DFT results

## Hf6Co7Al16 (Fm-3m), (111) surface, no spin
DFT-r2SCAN results
surface energy: 2.09 J/m^2

## SrCu4Sn2 (I4/mcm, tetragonal), (101) surface plane
DFT-PBEsol results
surface energy: 1.04 J/m^2

## CuCd3Zn12Se16 (I-43m, cubic), (110) surface plane
DFT-r2SCAN results
surface energy: 0.40 J/m^2

## Sc2GeSe4 (Fd-3m), (111) surface
DFT-r2SCAN results
surface energy: 0.47 J/m^2

## Mg4NiRh (P6_222, hexagonal), (10-11) surface plane, no spin
r2SCAN+rVV10 results
surface energy: 1.34 J/m^2

## ThHf2N4 (Pnma, orthorhombic), (001) surface plane
DFT-r2SCAN results
surface energy: 1.43 J/m^2

## ZnSnBiAs (R3m, rhombohedral), (11-26) surface plane
r2SCAN+rVV10 results
surface energy: 0.51 J/m^2

## LuPt2Cu3 (R3m, rhombohedral), (0001) surface plane
r2SCAN+rVV10 results
surface energy: 1.93 J/m^2